[rev-vdW-DF2//r2SCAN+rVV10] H/Ge(111) at a coverage of one H on every top-layer Ge atom, etch step (*Ge)3GeH + CF2(g) → (*Ge)2GeH-CF2-*Ge (CF2 inserting into the Ge-Ge back bond), 1.25 nm² surface cell (remark: not checked against measurements): adsorption energy E_ads before reaction (negative = exothermic) = -0.14 eV, reaction energy ΔEr (product relative to isolated reactants) = -0.83 eV